Computed values

Within PBEsol, ordered GaAs0.5Sb0.5(100) surface (space group P21) (7.6 Å film) is found to have an E_surf of 0.49 J m-2.